Within r2SCAN+rVV10, MoWS2Se2 in P-6m2, No. 187 is found to have a volume per atom of 19.3 A^3/atom.